SiH<sub>3</sub>CH<sub>3</sub> on a NiSi(010) surface terminated by both Ni and Si atoms (indexed with b < a < c) / detailed balance with unit sticking on optB88-vdW//rev-vdW-DF2 (remark: the same calculation in rev-vdW-DF2 missed its lab check on binding energies) / log10(k<sub>des</sub>/s⁻¹) at 200 °C 8.5 / log10(k<sub>des</sub>/s⁻¹) at 300 °C 9.9 / log10(k<sub>des</sub>/s⁻¹) at 400 °C 10.8
Ru(OH)* + H* → Ru* + H<sub>2</sub>O* on Ru(10-15) / harmonic transition-state theory on optB88-vdW//rev-vdW-DF2 (remark: the same calculation in rev-vdW-DF2 missed its lab check on barriers; the saddle is only one stage's, and another may be higher; DFT didn't follow the whole path) / log10(k<sub>f</sub>/s⁻¹) at 200 °C, per site at unit coverages -1.3 / log10(k<sub>f</sub>/s⁻¹) at 300 °C, per site at unit coverages 1.3 / log10(k<sub>f</sub>/s⁻¹) at 400 °C, per site at unit coverages 3.1 / log10 of the site-normalized backward rate constant in s⁻¹ at unit coverages, 300 °C 7.6
Ir in Fm-3m, No. 225, step edge parallel to [010] between (100) terraces, unreconstructed, one layer high, from the vicinal (401) surface with terraces 7.7 Å wide / RPBE on rescaled PBEsol geometries (remark: such dipoles came out smaller than the few measured ones) / dipole moment per step-edge period μ<sub>step</sub> (positive for a work function decrease) 0.274 D
InGaZnO<sub>4</sub> with an amorphous structure, In atom (bonded to 5 O; to 6 O without the defect; 2.44 Å from the defect) at an O vacancy (charge 0; the missing O was bonded to 2 In and 2 Zn; nearest metals In at 1.4 Å, Zn at 1.8 Å, In at 2.4 Å, Zn at 2.8 Å and In at 3.8 Å) / HSE06 on r²SCAN geometries (remark: such values missed their lab check, which had only other elements; a learned potential made the glass; the sign means little, as η is near 1) / ¹¹⁵In quadrupolar coupling constant C_Q 220 MHz
aqueous cleavage of the B-O bond of [B(OH)3-OSiH3]⁻ (a cluster model of borosilicate glass) by H3PO4, 3 further explicit waters, etchant at 1 mol/L, dissociative path / LC-ωPBE-D3(BJ)/SMD//B3LYP-D4 (remark: this method missed its lab check) / ΔG‡ at 25 °C (maximum rise in G from the reactants or any prior minimum) 38.6 kJ mol⁻¹ / decadic logarithm of the Eyring–Polanyi rate per bond in s⁻¹ at 25 °C with etchant at 1 mol dm⁻³ 6.0
Al/Rh-terminated RhAl(110) with adsorbed RhF<sub>6</sub> / detailed balance with unit sticking on rev-vdW-DF2 (remark: this method missed its lab check on binding energies; some starts fell apart, so it may be short-lived) / log10(k<sub>des</sub>/s⁻¹) at 200 °C -41.4 / log10(k<sub>des</sub>/s⁻¹) at 300 °C -31.5 / log10(k<sub>des</sub>/s⁻¹) at 400 °C -24.6
RuAl in Pm-3m, No. 221, N bound to the Al vacancy, N next to 1 Al and 4 Ru, one Ru atom moved from its own site to a site of Al / r²SCAN / minimum N-Al distance 1.82 Å / minimum N-Ru distance 1.84 Å / d(N–nearest occupied ideal Al site) 1.39 Å / N displacement from the center of the nearest Ru vacancy 2.1 Å
reaction [VO(OH)<sub>3</sub>](aq) ⇌ [VO<sub>2</sub>(OH)<sub>2</sub>]⁻(aq) + H⁺(aq) / LC-ωPBE-D3(BJ)/SMD//B3LYP-D4 with no outer waters and a literature proton hydration energy (remark: the same calculation in ωB97M-V/SMD missed its lab check; the method's mean absolute error on like measurements is 4.1 log units) / acidity constant pK_a at 25 °C 4.2
gaseous RuH3⁺, triplet, rearranged, cation of: ruthenium trihydride / ωB97X-D3(BJ) / shortest Ru–H distance 1.549 Å
monoclinic HfO<sub>2</sub>, In<sub>Hf</sub>–V<sub>O</sub> complex, charge +1, on the O site with 3 Hf at 2.04 to 2.14 Å, atom: In with 6 O at 2.09 to 2.27 Å, part of the defect / r²SCAN / ground-state Bader charge of In 1.94 e
Si3N4 in P63/m, β-Si3N4-type structure, in compression along [0001], other stresses relaxed / r²SCAN (remark: past the peak, where the crystal may have given way; past the first instability in r2SCAN) / d(Si–N) of the most stretched bond at compressive strain ε<sub>c</sub> = 26% 1.753 Å
silanol-terminated SiO<sub>2</sub> (α-cristobalite, (101) face) with 4.9 single ≡Si–OH sites per nm², Sn atom (in C6H17N3Sn; bonded to 3 N, and to O of the surface) of the adsorbed product of the step O-Sn(NMe2)3* + H → O-Sn(NMe2)2(NMeCH2)* + H2 (earlier: Sn(NMe2)4 binds at O-H and loses NMe2 as HNMe2), coverage 0.61 per nm² / r²SCAN+rVV10 (remark: the product may have lower forms) / minimum bond distance r<sub>min</sub>(Sn–N) 2.03 Å / maximum Sn–N bond length 2.06 Å / distance from adsorbate Sn to the bonded surface O atom 1.95 Å / height above the topmost non-hydrogen atom of the adsorbate-free surface 1.5 Å